{"formula": "ordered In0.5Al0.5As", "sg": "P3m1", "xc": "PBEsol", "cell parameter a [angstrom]": 4.148, "lattice constant c [angstrom]": 27.33, "density ρ [g/cm^3]": 4.756, "average nearest-neighbor distance ⟨dNN⟩ [angstrom]": 2.511, "shortest center-to-vertex distance in the Al coordination polyhedron [angstrom]": 2.459, "longest Al–X distance (X = first-shell neighbor) [angstrom]": 2.513}
{"formula": "NiAs-type PtSn", "sg": "P63/mmc", "xc": "WC", "density of states within about 0.2 eV of the Fermi energy [states/eV per atom]": 0.373, "mean carrier speed at the Fermi energy [10⁵ m/s]": 9.869}
{"formula": "Re2MoO9", "sg": "P4/mmm", "xc": "PET-OMat-S (machine-learned potential)", "remark": "without LO-TO splitting", "highest optical phonon frequency at Γ [cm⁻¹]": 747}
{"formula": "W4Cu3", "sg": "Fmm2", "xc": "PET-OMat-S (machine-learned potential)", "formation energy per atom [eV per atom]": 0.3}